First-principles data

Within hybrid DFT (HSE06), substitutional palladium on the hafnium site (PdHf) in HfZrO4 (space group P2_1, No. 4) (chemically ordered alloy) (remark: less sure for a partly filled d or f shell; a charge may not be stable; the carriers may be the host's own; the host's gap may be too narrow) is found to have a transition level above valence band (+2/+1) of 0.69 eV and a transition level below conduction band (+2/+1) of 5.04 eV.
Within DD-r2SCAN, substitutional germanium on the silicon site neighboring a carbon monovacancy (GeSi–VC) in 4H-SiC (Si_h–C_k site pair, total magnetization 1 μ_B (q = +1) and 0 μ_B (q = 0)) is found to have a transition level above valence band (+1/0) of 1.94 eV and a transition level below conduction band (+1/0) of 1.56 eV.